{"formula": "NbSi", "sg": "#63", "xc": "r²SCAN", "occupation n_4d per Nb atom": 4.5, "occupied Nb 4d band center relative to the Fermi level [eV]": -2.94, "occupation n_3p per Si atom": 2.7, "occupied Si 3p band center relative to the Fermi level [eV]": -4.61}
{"formula": "TbAg2O4", "sg": "#15", "xc": "r²SCAN", "occupation n_4d per Ag atom": 9.2, "centre of gravity of the occupied Ag 4d states with respect to the top of the valence band [eV]": -4.50, "occupation n_5d per Tb atom": 1.1, "centre of gravity of the occupied Tb 5d states with respect to the top of the valence band [eV]": -3.74, "occupation n_2p per O atom": 4.9, "centre of gravity of the occupied O 2p states with respect to the top of the valence band [eV]": -3.22}
{"formula": "LiMg2OsH7", "sg": "P63/mmc", "xc": "r²SCAN", "occupation n_5d per Os atom": 7.7, "centre of gravity of the occupied Os 5d states with respect to the top of the valence band [eV]": -1.40, "occupation n_1s per H atom": 1.4, "centre of gravity of the occupied H 1s states with respect to the top of the valence band [eV]": -3.18}
{"formula": "CoRhIr2", "sg": "I-4m2", "xc": "r²SCAN", "occupation n_3d per Co atom": 7.6, "occupied Co 3d band center relative to the Fermi level [eV]": -2.78, "occupation n_4d per Rh atom": 8.2, "occupied Rh 4d band center relative to the Fermi level [eV]": -3.31, "occupation n_5d per Ir atom": 7.9, "occupied Ir 5d band center relative to the Fermi level [eV]": -3.64}